crystal & case & theory & remark & result \\
\hline
the reaction HCHO* → HCO* + H* on Mo(110) precovered with 2.7 CH2CHCH2 per nm² & 1.12 nm² cell & RPBE//rev-vdW-DF2 & - & activation barrier from the adsorbed reactant 0.47 eV; reverse activation barrier from the separately adsorbed products 1.06 eV; energy of the transition state less that on the clean surface, both relative to the gas 0.33 eV \\
formation of Al* and N(CH3)2* from Al(N(CH3)2)* over the Al-terminated (100) facet of NiAl & - & RPBE//rev-vdW-DF2 & - & activation barrier from the adsorbed reactant 0.76 eV \\
CO* elimination from Rh(acac)(CO)2* to Rh(acac)(CO)* on Rh(211) precovered by 11.2 H per nm² & 1.78 nm² cell, acac: acetylacetonate & r2SCAN+rVV10//rev-vdW-DF2 & the same calculation in rev-vdW-DF2 missed its lab check on clean surfaces' barriers; the slab's lower magnetic state isn't used & activation barrier from the adsorbed reactant 0.11 eV; energy of the transition state relative to the gas-phase reactant -3.64 eV; energy of the transition state less that on the clean surface, both relative to the gas 1.00 eV \\
the reaction Ir(CH2CHCH2)3* → Ir(CH2CHCH2)2* + CH2CHCH2* on Ir(111) precovered with 5.0 O per nm² & 1.61 nm² cell & optB88-vdW//rev-vdW-DF2 & the same calculation in rev-vdW-DF2 missed its lab check on clean surfaces' barriers; DFT didn't follow the whole path & activation barrier from the adsorbed reactant 0.20 eV \\